Simulation summary

AgAu$_3$(0 1 0) surface [C2/m], 5.7 Å thick; PBEsol; work function 4.8 eV
BGaAlP$_3$(0 1 0) surface [Imm2], 5.4 Å thick; PBEsol; work function 5.2 eV